Calculated properties

Compound & System & Method & Remark & Photon energy at α = 1 × 10⁴ cm⁻¹ [eV] \\
\hline
γ-Ni$_{2}$SiO$_{4}$ & gap: HSE06, wavelength: 589, thickness: 500 & r²SCAN+U with independent particles and HSE06's gap, where absorption reaches 1 per μm & 0.39 eV above the gap & 5.32 \\